## Ag2AlGaAs2I2 in C2, (100) surface, 6.1 Å film
r2SCAN results
remark: doubtful: it includes the strain energy of another functional's geometry
surface energy: 0.3 J/m²

## CdHgZn2S4 in P3m1
r2SCAN results
electron effective mass: 0.15 electron masses

## CoCuO4 (100) surface in Cmmm, 12.1 Å thick
PBEsol results
density of states within about 0.2 eV of the Fermi level: 0.754 states/eV per atom
spin polarisation near the Fermi level: -16.82 %
largest spin moment on one atom: 0.854 μB

## CaSeO4 in P6222, neutral O interstitial, 36-atom cell, from the pure elements
PBEsol results
formation energy: 1.9 eV

## SnGe4Si (11-20) surface in P3m1, d_slab = 4.1 Å, hydrogen termination
PBE results
ionization energy: 5.0 eV

## MgCd2ZnO4 (11-20) surface in P3m1, 6.8 Å thick
PBEsol results
surface energy: 0.9 J/m²

## HfSSe, nanosheet
HSE06 results
calculated band gap: 1.6 eV

## D03 Fe3Ga in Fm-3m
r2SCAN results
magnetic moment: 1.8 μB per atom

## AgGaSeTe (010) surface in Cc, 12.9 Å thick
HSE06@PBE results
calculated band gap: 1.9 eV

## wurtzite ZnS in P63mc, Al substituting for Zn, 1 in 18
PBEsol results
remark: doubtful
net spin moment of the cell: 0.491 μB
largest spin moment on one atom: 0.018 μB

## NaH4PO5 in P21/m
SevenNet-0+D3(BJ) (machine-learned potential) results
bulk modulus: 38 GPa

## zinc blende aluminum antimonide (110) surface, 8.7 Å thick
PBEsol results
mean distance to the nearest neighbour: 2.651 Å
distance between the film's outermost nuclei: 7.105 Å
shortest distance between two atoms: 2.641 Å

## body-centered cubic potassium (111) surface, 16.8 Å thick
PBE+D2 results
remark: doubtful: it includes the strain energy of another functional's geometry
surface energy: 0.1 J/m²
lab value: K (bcc, Im-3m): mean surface energy = 0.149 J/m²

## W2C (ditungsten carbide) in Pbcn, O_{i}^0, in the tungsten-rich limit, using a cell of 24 atoms
PBEsol results
formation energy: 0.2 eV

## HfZrSe4 in R-3m
PBEsol results
formation energy: -1.1 eV per atom

## CdMg3SeTe2S in Pmm2
LDA results
calculated band gap: 1.5 eV